monoclinic PdSnTe4 (space group P2/m, monoclinic) | r2SCAN+rVV10 | 4d-projected local density of states at the Fermi level per eV per palladium atom 0.32 | 5s-projected local density of states at the Fermi level per eV per tin atom 0.13 | 5p-projected local density of states at the Fermi level per eV per tin atom 0.13 | 5s-projected local density of states at the Fermi level per eV per tellurium atom 0.027 | 5p-projected local density of states at the Fermi level per eV per tellurium atom 0.44
La6Ge2C (space group P21/c) | r2SCAN | magnetic moment at the C site -0.06 μ_B
CoGa2O4 (space group P4122) | r2SCAN+U | shortest Ga–O distance 1.86 Å | shortest Co–O distance 2.07 Å
monoclinic CsLiBaP2O7 (space group P21/c, monoclinic) | r2SCAN shifted to the HSE06 gap | direct absorption onset at α = 1 μm⁻¹ 7.78 eV | theoretical onset–gap separation (E_onset − E_gap) 1.07 eV | direct absorption onset at α = 10 μm⁻¹ 8.30 eV | absorption coefficient at 589 nm from direct transitions 0.00 per μm | ideal solar cell efficiency η (thickness L = 0.5 μm, direct absorption) 0.0 %